OFR2 run on Hf2Sn intermetallic (I4/mcm, No. 140), same cell size and shape as Hf2Ge finished: mean density of states in a window of roughly ±0.2 eV centred on EF = 0.313 states/eV per atom
r2SCAN meta-GGA run on MgZn2SbS4 (I-42m, No. 121) finished: mean density of states in a window of roughly ±0.2 eV centred on EF = 0.744 states/eV per atom
PET-OMat-S (machine-learned potential) run on InSnBi intermetallic (F-43m, No. 216) finished: longitudinal wave speed cL in a polycrystal = 2.765 km s⁻¹, polycrystalline transverse sound velocity = 1.167 km s⁻¹, Debye temperature ΘD from the average sound velocity = 120.2 K
WC run on HfCrSi2C4 (P3m1, No. 156) finished: mean density of states in a window of roughly ±0.2 eV centred on EF = 0.210 states/eV per atom, spin polarisation of the electronic states near the Fermi level = 11.84 %, maximum site-projected spin moment = 1.458 μ_B
r2SCAN meta-GGA run on LiO8 (lithium oxide) (Cm, No. 8), 1.5 GPa (remark: without LO-TO splitting) finished: maximum zone-center phonon frequency (no LO-TO splitting) = 1544 cm^-1
r2SCAN meta-GGA run on SrNi2Zn3 intermetallic (P6/mmm, No. 191) finished: resistivity ρ at 300 K = 15.6 μΩ·cm
DFT-LDA run on Ba2PdCu intermetallic (Amm2, No. 38) finished: average volume per atom = 28.0 Å^3/atom
r2SCAN meta-GGA run on Ga2Al4N5P (P3m1, No. 156) finished: average volume per atom = 12.0 Å^3/atom
B1WC run on CoAsO4 (C2/m, No. 12), 4 GPa finished: theoretical Eg^dir = 3.715 eV
HSE06 hybrid DFT run on Zr2Zn intermetallic (P63/mmc, No. 194) finished: theoretical Eg = 0.00 eV
DFT (PBEsol) run on BaAl2S4 (I422) finished: theoretical Eg^dir = 3.817 eV [experimental value: BaAl2S4 (cubic, Pa-3): band gap 4.1 eV]
DFT (PBEsol) run on Mn2YBiO6 (manganese yttrium bismuth oxide) (R3, No. 146) (remark: without LO-TO splitting) finished: maximum zone-center phonon frequency (no LO-TO splitting) = 519 cm^-1
r2SCAN meta-GGA run on Cs2PdH4 (cesium palladium hydride) (P42/mnm, No. 136), +2.4% uniaxial strain parallel to [001] finished: average strain perpendicular to the loading direction = -0.649 %
r2SCAN+rVV10 run on CsCl-type CoSi (Pm-3m, No. 221) finished: net magnetic moment μ = 0.47 μ_B/atom
HSE06 hybrid DFT run on InGa2AlP3N (Pmm2, No. 25) finished: theoretical Eg = 0.00 eV
PET-OMat-S (machine-learned potential) run on MnHgSeTe (P3m1, No. 156) (remark: not the ground state) finished: formation energy from the elements = -0.20 eV atom⁻¹
HSE06 hybrid DFT run on HfTi2O (hafnium titanium oxide) (Cmmm, No. 65) finished: theoretical Eg = 0.00 eV
HSE06 hybrid DFT run on AcAg2BSe3S (P1) finished: theoretical Eg^dir = 1.176 eV
r2SCAN meta-GGA run on GaAlP2 (gallium aluminum phosphide) (P21/m, No. 11) finished: average volume per atom = 20.7 Å^3/atom
DFT-LDA run on CoPdSi4 (R-3m) finished: formation energy from the elements = -0.45 eV atom⁻¹
PET-MAD-S 1.6+D3(BJ) (machine-learned potential) run on AtCl3 (Cmc21, No. 36), [100], [001] shear strain component = +5.4% (remark: doubtful: it relaxed to a cell whose proportions differ from the given one's by over 8%) finished: energy relative to the unstrained structure = 0.935 meV atom⁻¹, shear stress = 0.165 GPa
HSE06 hybrid DFT run on TiW2RuN2 (Imm2) finished: mean density of states in a window of roughly ±0.2 eV centred on EF = 0.198 states/eV per atom
HSE06 hybrid DFT run on TaGe2 (tantalum germanide) (P4/nmm, No. 129) finished: mean density of states in a window of roughly ±0.2 eV centred on EF = 0.303 states/eV per atom
r2SCAN+D3(BJ) run on Hf2ZrS4Se2 (Cm) finished: formation energy from the elements = -1.78 eV atom⁻¹